Computed values

Formula, Symmetry, Theory, Result
K3AuI2, I4/mmm, PBEsol, bulk modulus 12 GPa
YScN2, P3m1, r2SCAN, cell volume per atom 13.0 Å³ per atom